Crystal & Case & Functional & Remark & Stable charge state across the In$_{0.5}$Ga$_{0.5}$As band gap [e] \\
\hline
regular As–As bond carrying 2 additional F atoms, near the Al$_{2}$O$_{3}$/As-terminated In$_{0.5}$Ga$_{0.5}$As(001) interface & 1.2 Å deep in In$_{0.5}$Ga$_{0.5}$As, interface 1, top As-terminated In$_{0.5}$Ga$_{0.5}$As(001)/Al$_{2}$O$_{3}$ interface & HSE06 & one site in one model; shallow levels aren't counted; the passivant doesn't stay bonded at the defect; the defect moves or rebonds away from this site; includes a wider rearrangement of the stack & 0.00 \\